- SrO(100)/Gd3NbO7(010) junction: r2SCAN+rVV10 with HSE06 band edges (remark: 4f levels left out) band offset VBM(SrO) − VBM(Gd3NbO7) 0.17 eV, band offset CBM(SrO) − CBM(Gd3NbO7) 0.68 eV